{"formula": "LuHBrI", "sg": "P63mc, no. 186", "xc": "DD-PBE0", "computed smallest direct gap [eV]": 4.809}
{"formula": "La2Al3Ge", "sg": "P-6m2", "xc": "DFT-PBEsol", "computed band gap [eV]": 0.00}
{"formula": "Al2ZnO4 spinel", "sg": "Fd-3m, no. 227", "case": "-3% biaxial strain in the (110) plane, other dimensions held", "xc": "optB88-vdW", "energy relative to the unstrained cell [meV/atom]": 26.12, "mean in-plane stress, positive in tension [GPa]": -15.10}
{"formula": "ordered HfS0.75Se0.75Te0.5", "sg": "P3m1, no. 156", "xc": "rVV10", "density of states within about 0.4 eV of the Fermi level [states/eV per atom]": 0.249}
{"formula": "Sn2GaPtBa", "sg": "Fmm2, no. 42", "xc": "DFT-HSE06", "computed band gap [eV]": 0.00}
{"formula": "Sc3NiAl5", "sg": "P-62m", "xc": "DFT-HSE06", "volume [Å³/atom]": 17.6}
{"formula": "AlSi5Mo2Ru4", "sg": "I4/mmm, no. 139", "xc": "DFT-PBEsol", "density of states within about 0.4 eV of the Fermi level [states/eV per atom]": 0.525, "shear modulus (Hill average) [GPa]": 102.0, "Young's modulus (Hill average) [GPa]": 269.6, "elastic constant C11 [GPa]": 380.0, "elastic constant C12 [GPa]": 205.7, "elastic constant C13 [GPa]": 169.7}
{"formula": "Sc3LuB8", "sg": "P6/mmm, no. 191", "xc": "PET-OMat-S (machine-learned potential)", "shear modulus (Hill average) [GPa]": 186.6, "Young's modulus (Hill average) [GPa]": 412.2, "elastic constant C11 [GPa]": 451.4, "elastic constant C12 [GPa]": 27.00, "elastic constant C13 [GPa]": 65.52, "elastic constant C33 [GPa]": 350.0}
{"formula": "PbSnGe3Si3", "sg": "Pm, no. 6", "case": "-2% biaxial strain in the (001) plane", "xc": "DFT-PBEsol", "remark": "without LO-TO splitting", "highest zone-center phonon frequency [cm-1]": 398}
{"formula": "Ni2FeGe", "sg": "Fm-3m, no. 225", "xc": "rSCAN", "density of states within about 0.2 eV of the Fermi level [states/eV per atom]": 0.575, "mean Fermi velocity [10⁵ m/s]": 4.485, "spin polarisation near the Fermi level [%]": -29.14, "largest spin moment on one atom [μB]": 3.050}
{"formula": "ordered CaGe0.5Si0.5N2", "sg": "I-4, no. 82", "xc": "MACE-MPA-0+D3(BJ) (machine-learned potential)", "formation energy [eV/atom]": -1.14}
{"formula": "ordered InP0.5As0.5", "sg": "P3m1, no. 156", "case": "-1.2% biaxial strain in the (0001) plane", "xc": "SevenNet-0 (machine-learned potential)", "lowest optical phonon at the zone centre (negative if imaginary) [cm⁻¹]": 35.74}